gaseous NbF4(NEtMe)⁻, doublet, anion of: (ethylmethylamido)tetrafluoroniobium
functional: ωB97X-D3(BJ)
charge on the Nb atom from Hirshfeld population analysis (HPA): 0.77 e
minimum Hirshfeld charge on a single F atom: -0.38 e
maximum Hirshfeld atomic charge q_max(F): -0.34 e
net charge on the NEtMe moiety from Hirshfeld population analysis: -0.33 e
integrated spin density on the Nb atom (Hirshfeld partitioning): 0.82
lowest Hirshfeld spin population among the fluorine atoms: 0.01